DFT results

According to r2SCAN, ScSbO4 (space group Cmmm) has a min. optical phonon freq. at Γ (imag. as negative) of 122.9 cm^-1, a direction-averaged lattice contribution to the thermal conductivity at 300 K of 36.48 W/mK and an isotopically pure lattice thermal conductivity κ_pure at 300 K, averaged over x, y and z of 36.69 W/mK.
According to rVV10, In2Si4O11 (space group No. 2) has a calculated minimum vertical band gap of 1.919 eV.
At the r2SCAN level, InB3AsBi3 (space group No. 38) shows a min. optical phonon freq. at Γ (imag. as negative) of 48.64 cm^-1.
At the HSE06 level, VPtAl (space group F-43m) shows a highest Gamma-point phonon wavenumber of the calculated cell of 371.3 cm^-1.